DFT results

wurtzite AlN alloyed with Ti at 8.33% of the metal sites and C at 8.33% of the non-metal sites, stress-free, one quasi-random Al44Ti4C4N44 cell; DFT-LDA (remark: not checked against measurements); lattice constant a 3.122 Å; lattice constant c 4.939 Å
AuIn2 (Fm-3m); DFT (PBEsol); lattice constant a 6.539 Å [experiment: a = 6.51 Å (CaF2 type)]